Simulation summary

compound  case  functional  remark  result
m-hafnia  Nb substitutional on Hf next to F in an interstitial position, charge -1, spin 1/2, about C1 symmetry, nucleus: O with 3 Hf at 2.16 to 2.28 Å and 1 Nb at 2.18 Å, 2.18 Å from the atom with the most spin  r²SCAN on HSE06 geometries  -  ¹⁷O CQ -0.89 MHz; Voronoi spin population of the atom 0.037 electrons
dimer-reconstructed Si0.5Ge0.5(100) bearing OH on Si and H on Ge in all dimers, in an alternating left-right pattern along the row  surface Ge atom (bonded to H and 2 Ge, and to Cl of the adsorbate; 1.6 Å below the adsorbate-free surface's top heavy atom) beside reacted Cl2 (split into Cl (on Ge) and Cl (on Si)), adsorbate coverage of 0.82 per nm²  HSE06 ΔSCF on r²SCAN+rVV10 geometries  one random arrangement of the alloy; a 3p hole stands in for the 3d one; other products may be lower  binding energy Eb of the germanium 3d5/2 level with respect to the vacuum level of the surface without adsorbates (calibrated to one measured line) 34.33 eV; Ge 3d5/2 core-level shift with respect to the substrate line 0.91 eV